Calculations on the reaction SiHCl3 → SiCl3* + H* on dried a-SiO2 substrate with strained Si exposed at the surface and free OH at 1.4 groups/nm² (cell footprint 1.45 nm², gas pressure set to 10 Pa) with transition-state theory on ωB97M-V//r2SCAN+rVV10 (remark: r2SCAN+rVV10 missed its lab check on sticking probabilities; one patch of a glass that a learned potential made; the product can fall back, so it assumes a further step that takes 1 s; the slab has a lower form) yield a log10 of the net rate per site in s⁻¹ at 150 °C, ignoring competing reactions of -3.0, a log10 of the net rate per site in s⁻¹ at 250 °C, ignoring competing reactions of -2.5, a log10 of the net rate per site in s⁻¹ at 350 °C, ignoring competing reactions of -2.2 and a log10 of the net rate per site in s⁻¹ at 450 °C, ignoring competing reactions of -2.4.

Calculations on the reaction C5H7O2* + H* → Hacac at a full inhibitor layer of acetylacetone (enol) (bound by Hacac + OH* → C5H7O2* + H2O; 3.3 per nm²) on amorphous HfO2 film surface with an areal OH density of 6.7/nm² (1.19 nm² supercell) with transition-state theory on HSE06-D3(BJ)//r2SCAN+rVV10 (remark: r2SCAN+rVV10 missed its lab check on layers' densities and losses; one patch of a glass that a learned potential made; the loss may only thin the layer) yield a log10 of the net rate per site in s⁻¹ at 150 °C, ignoring competing reactions of -10.6, a log10 of the net rate per site in s⁻¹ at 250 °C, ignoring competing reactions of -4.9, a log10 of the net rate per site in s⁻¹ at 350 °C, ignoring competing reactions of -1.0 and a log10 of the net rate per site in s⁻¹ at 450 °C, ignoring competing reactions of 1.7.

With transition-state theory on r2SCAN+rVV10, we obtain for the reaction Ru(EtCp)2 → C14H17Ru* + H* (by C-H scission; Ru(EtCp)2 = bis(ethylcyclopentadienyl)ruthenium) at a full inhibitor layer of aniline (bound by aniline → C6H6N* + ½ H2; 5.4 per nm²), less one molecule per cell, on pristine Cu(111) (cell footprint 1.48 nm², gas pressure set to 10 Pa) (remark: not checked against measurements; assumes that the H is carried off; with estimated vibrations) a log10 of the net rate per site in s⁻¹ at 150 °C, ignoring competing reactions of -17.5, a log10 of the net rate per site in s⁻¹ at 250 °C, ignoring competing reactions of -14.3 and a log10 of the net rate per site in s⁻¹ at 350 °C, ignoring competing reactions of -12.1.

Calculations on the reaction Ru(EtCp)2 → Ru(EtCp)* + EtCp* (Ru(EtCp)2 = bis(ethylcyclopentadienyl)ruthenium) at a full inhibitor layer of butylphosphonic acid (bound by BuPO3H2 → PC4H10O3* + ½ H2; 5.4 per nm²) on pristine W(110) (cell footprint 1.48 nm², gas pressure set to 10 Pa) with transition-state theory on optB88-vdW//r2SCAN+rVV10 (remark: not checked against measurements; a surface atom is drawn up, over an unknown barrier; from a constrained structure, not a true saddle; its electronic state is in doubt; the final products' energy is unknown; with estimated vibrations) yield a log10 of the net rate per site in s⁻¹ at 150 °C, ignoring competing reactions of -101.8, a log10 of the net rate per site in s⁻¹ at 250 °C, ignoring competing reactions of -82.7 and a log10 of the net rate per site in s⁻¹ at 350 °C, ignoring competing reactions of -69.7.

With transition-state theory on rev-vdW-DF2//r2SCAN+rVV10, we obtain for the reaction [C2F3O2]* + Hf(NMe2)4 → NMe2* + [C2F3O2]Hf(NMe2)3 (Hf(NMe2)4 = tetrakis(dimethylamido)hafnium) at a full inhibitor layer of CF3COOH (bound by CF3COOH + NH2* → C2O2F3* + NH3; 3.4 per nm²), less one molecule per cell, on a-Si3N4 with an areal density of 4.3 per nm² for NH2 and 4.3 per nm² for NH (cell footprint 1.16 nm², gas pressure set to 10 Pa) (remark: not checked against measurements; an unconfirmed saddle; its edge-sharing tetrahedra may be unusually reactive; one patch of a glass that a learned potential made; the slab has a lower form; with estimated vibrations) a log10 of the net rate per site in s⁻¹ at 150 °C, ignoring competing reactions of -25.3, a log10 of the net rate per site in s⁻¹ at 250 °C, ignoring competing reactions of -21.6 and a log10 of the net rate per site in s⁻¹ at 350 °C, ignoring competing reactions of -19.1.

Calculations on the reaction O-H* + MoO2Cl2 → O-MoO2Cl* + HCl at a full inhibitor layer of tris(dimethylamino)(methyl)silane (bound by SiMe(NMe2)3 + H* → SiC5H15N2* + C2H7N; 1.8 per nm²) on amorphous Al2O3 film surface with an areal OH density of 7.2/nm² (cell footprint 1.11 nm², gas pressure set to 10 Pa) with transition-state theory on optB88-vdW//r2SCAN+rVV10 (remark: not checked against measurements; one patch of a glass that a learned potential made; other bonds change too; the slab has a lower form; with estimated vibrations) yield a log10 of the net rate per site in s⁻¹ at 250 °C, ignoring competing reactions of 0.1, a log10 of the net rate per site in s⁻¹ at 400 °C, ignoring competing reactions of -0.1 and a log10 of the net rate per site in s⁻¹ at 550 °C, ignoring competing reactions of -0.3.

With transition-state theory on r2SCAN+rVV10, we obtain for the reaction [C2H5S]* + MoO2Cl2 → Cl* + [C2H5S]MoO2Cl at a full inhibitor layer of ethanethiol (bound by EtSH → C2H5S* + ½ H2; 5.0 per nm²) on clean TiN(100) surface (cell footprint 1.78 nm², gas pressure set to 10 Pa) (remark: not checked against measurements; an upper limit; other bonds change too; with estimated vibrations) a log10 of the net rate per site in s⁻¹ at 250 °C, ignoring competing reactions of 4.2, a log10 of the net rate per site in s⁻¹ at 400 °C, ignoring competing reactions of 4.1 and a log10 of the net rate per site in s⁻¹ at 550 °C, ignoring competing reactions of 4.1.

With transition-state theory on r2SCAN+rVV10, we obtain for the reaction aniline → NHPh* + H* (by N-H scission, opening one of the surface's Si-Ge bonds) on Si0.5Ge0.5(100)-(2×1), with one H on each dimer atom (1.22 nm² cell, gas at 10 Pa) (remark: this method missed its lab check on sticking probabilities; one random arrangement of the alloy; the product can fall back, so it assumes a further step that takes 1 s) a log10 of the net rate per site in s⁻¹ at 150 °C, ignoring competing reactions of -8.0, a log10 of the net rate per site in s⁻¹ at 250 °C, ignoring competing reactions of -8.4, a log10 of the net rate per site in s⁻¹ at 350 °C, ignoring competing reactions of -9.2 and a log10 of the net rate per site in s⁻¹ at 450 °C, ignoring competing reactions of -9.8.

With transition-state theory on r2SCAN+rVV10, we obtain for the reaction HCOOH → O2CH* + H* (by O-H scission) on pristine Ru(0001) (cell footprint 1.01 nm², gas pressure set to 10 Pa) (remark: this method missed its lab check on sticking probabilities; assumes that the H is carried off; with estimated vibrations) a log10 of the net rate per site in s⁻¹ at 150 °C, ignoring competing reactions of 4.6, a log10 of the net rate per site in s⁻¹ at 250 °C, ignoring competing reactions of 4.5, a log10 of the net rate per site in s⁻¹ at 350 °C, ignoring competing reactions of 4.5 and a log10 of the net rate per site in s⁻¹ at 450 °C, ignoring competing reactions of 4.5.

With transition-state theory on rev-vdW-DF2//r2SCAN+rVV10, we obtain for the reaction MoO2Br2 → MoO2Br* + Br* at a full inhibitor layer of bis(dimethylamino)dimethylsilane (bound by SiMe2(NMe2)2 → SiC6H17N2* + ½ H2; 2.0 per nm²) on bare Mo(110) (1.54 nm² cell, gas at 10 Pa) (remark: not checked against measurements; from a constrained structure, not a true saddle; the adsorbed precursor is ionized, so this holds only at about one per cell; the inhibitors move aside, over an unknown barrier; the rate leaves out the wait in a deeper state, so may be far too fast; the top may be a constrained point on the way into the layer; with estimated vibrations) a log10 of the net rate per site in s⁻¹ at 250 °C, ignoring competing reactions of 4.1, a log10 of the net rate per site in s⁻¹ at 400 °C, ignoring competing reactions of 4.0 and a log10 of the net rate per site in s⁻¹ at 550 °C, ignoring competing reactions of 3.6.